Computed values

Calculations on L12 Ni3Fe (Pm-3m) with SevenNet-l3i5 (machine-learned potential) yield a longitudinal wave velocity of the polycrystalline aggregate of 5.977 km s⁻¹, an isotropic aggregate VS of 3.138 km s⁻¹ and a Debye temperature from elastic constants of 468.8 K. In the lab, Ni3Fe (phase not stated) shows a Debye temperature of 400 K (calorimetric, approximate value, specific heat). Calculations on TaMo15 (Pm-3m) with DFT (r2SCAN) yield a longitudinal wave velocity of the polycrystalline aggregate of 6.415 km s⁻¹, an isotropic aggregate VS of 3.445 km s⁻¹ and a Debye temperature from elastic constants of 456.8 K.